CoPdSi2 [Pmc2_1] was studied in PBE, where its density of states N(E) averaged over approximately E_F ± 0.4 eV equals 0.319 states/eV per atom.

Within PBE, La2SbF2Br [P4mm] is found to have an isotropic shear modulus μ (Hill approximation) of 19.07 GPa, an E_VRH of 51.41 GPa, a single-crystal elastic constant C11 of 92.81 GPa, a single-crystal elastic constant C12 of 34.75 GPa, a single-crystal elastic constant C13 of 44.26 GPa and a single-crystal elastic constant C33 of 76.20 GPa.

Within PBE, KNbO3 [Pm-3m] is found to have a lattice parameter along the a axis of 4.026 Å, a calculated density of 4.582 g/cm^3, a nearest-neighbor distance averaged over all atoms of 2.180 Å and an average distance between Nb and its 6 nearest neighbours of 2.013 Å. Measurements on it find a = 4.007 Å (perovskite, single lattice constant given, cubic cell implied) and a density of 4.634 g/cm³ (cubic perovskite, calculated from crystal structure).

Within PBE, ordered W0.5Mo0.5N [P6_3/mmc] (remark: doubtful: it includes the strain energy of another functional's geometry) is found to have an E_f of -0.4 eV per atom.